Within HSE06, Ce5P4S (space group Immm) is found to have a magnetic moment per atom of 0.52 μB/atom.
Within r2SCAN+SOC, ordered Sc0.6In0.4N (space group Immm) (+3% biaxial strain in the (100) plane) is found to have a calculated min. direct gap of 1.184 eV.
CrAu3 (space group Pm-3m) was studied in LDA (remark: without LO-TO splitting), where its maximum zone-center phonon frequency (no LO-TO splitting) equals 189 cm-1.
MnIr3 (space group Cmcm) was studied in HSE06, where its calculated Eg equals 0.00 eV.
ordered HgS0.8Te0.2 (space group I-4) was studied in r²SCAN, where its reflectivity R(λ = 589 nm) equals 30.43 %, its refractive index at 589 nm equals 3.240, its k (589 nm) equals 0.807, its refractive index at 193 nm equals 1.938 and its k (193 nm) equals 1.361.
Within MACE-MPA-0 (machine-learned potential), RuPd2Si4 (space group R-3m) is found to have a volume of 15.4 Å3/atom.
Within HSE06, Ba2LuO3F (space group P4/nmm) is found to have a D_calc of 6.775 g/cm^3, a mean NN distance of 2.332 Å, a lattice constant a of 4.313 Å, a c of 13.62 Å and an average nearest-neighbor distance at the 5-coordinate Lu site of 2.169 Å.
CBr3F3Ge (space group C2/m) was studied in SevenNet-l3i5+D3(BJ) (machine-learned potential), where its volume equals 24.8 Å3/atom.
C10H10Br2CdN6O2 (space group P-1) (on the lattice of C10H10Cl2CdN6O2) was studied in rVV10 (remark: doubtful), where its conduction-band effective mass equals 3.49 m_0.
Within r²SCAN, TiMo5 (space group Cmmm) (on the lattice of HfMo5) is found to have a mean NN distance of 2.746 Å and an average nearest-neighbor distance at the 8-coordinate Ti site of 2.785 Å.
Within r²SCAN, Ti4AlC2O (space group P-6m2) is found to have an enthalpy of formation of -1.42 eV per atom.
SrGaSiH (space group P3m1) (+1.2% biaxial strain in the (10-10) plane) was studied in HSE06, where its frequency of the lowest Γ-point optical mode (negative values denote imaginary frequencies) equals 120.7 cm-1.